Calculated properties

[r²SCAN+rVV10] Hf4Ni15Al (P4/mmm): density = 11.10 g/cm³, energy above competing phases = 14 meV/atom, cohesive energy = 5.68 eV/atom, states at Fermi level = 0.23 per eV per atom
[HSEsol] Zn8Ge8Sb15Se (C2): density = 5.66 g/cm³, energy above competing phases = 70 meV/atom
[r²SCAN+U] Na2Zn11Mo12O48 (P1): density = 4.23 g/cm³, energy above competing phases = 12 meV/atom
[r2SCAN meta-GGA] ErRh3Zn2 (P-3m1): density = 11.17 g/cm³, energy above competing phases = 0 meV/atom, states at Fermi level = 0.52 per eV per atom